Computed values

1. bare Cu(111) versus hydroxylated rutile SnO2(110), with 4.7 terminal OH and 4.7 bridging OH per nm², initial uptake of (cyclopentadienyl)tris(dimethylamido)hafnium with no inhibitor, precursor pressure at the surface 10 Pa: transition-state theory on r2SCAN+rVV10 (no better than guessing on published processes) (remark: this method missed its lab check on sticking probabilities; first steps on ideal surfaces, not a film's selectivity; this approach missed its lab check on selectivity; uptake on Cu(111) may be too high; uptake on SnO2 may be too high) log10 of the uptake selectivity for Cu(111) over SnO₂ (ratio of rates) at 150 °C 0.0, log10 of the uptake selectivity for Cu(111) over SnO₂ (ratio of rates) at 250 °C -0.1, log10 of the uptake selectivity for Cu(111) over SnO₂ (ratio of rates) at 350 °C -0.8